Computed values

| crystal | symmetry | method | result |
|---|---|---|---|
| ZnGaAlS2O2 | C2 | HISS | calculated band gap 3.14 eV |
| Cs3KRb2Au3F3 | Cm | PBEsol | volume 30.8 Å³ per atom |